r2SCAN run on Co5Cr3 (space group Cmmm) (remark: doubtful) finished: polycrystalline longitudinal elastic wave velocity vl = 5.717 km/s, vt (polycrystal) = 3.278 km/s, Debye temperature ΘD from the average sound velocity = 478.7 K